DFT results

Within r2SCAN+U+rVV10, orthorhombic VNbCs$_{2}$Br$_{6}$ (Pmm2) is found to have a formation energy of -1.5 eV/atom. orthorhombic Ba$_{2}$TaO$_{6}$B (Cmc2$_{1}$) was studied in r²SCAN, where its formation energy equals -3.1 eV/atom. tetragonal AlMgLiF$_{6}$ (P4$_{2}$nm) was studied in r²SCAN, where its formation energy equals -3.7 eV/atom. tetragonal V$_{2}$MnF$_{6}$ (P4$_{2}$/mnm) was studied in GGA-PBE, where its formation energy equals -2.4 eV/atom. Within r2SCAN+U, FeScSi2O7 (C2) is found to have a formation energy of -3.0 eV/atom. trigonal Cu$_{5}$AgI$_{6}$ (P3m1) was studied in r2SCAN+rVV10, where its formation energy equals -0.2 eV/atom. monoclinic InBiCs$_{2}$F$_{6}$ (C2/m) was studied in r²SCAN, where its formation energy equals -2.6 eV/atom. orthorhombic OsEuB$_{4}$ (Cmmm) was studied in r²SCAN, where its formation energy equals -0.4 eV/atom. NbPb8Se (P-3m1) was studied in r²SCAN, where its formation energy equals -0.1 eV/atom. Within HSE, cubic double perovskite FeAgCs$_{2}$Br$_{6}$ is found to have a formation energy of -1.2 eV/atom. Within r²SCAN, La4Pb5 (C2/m) is found to have a formation energy of -0.8 eV/atom. Within HSE06+D3, tetragonal Th$_{2}$KS$_{4}$Cl (I4/mcm) is found to have a formation energy of -2.1 eV/atom.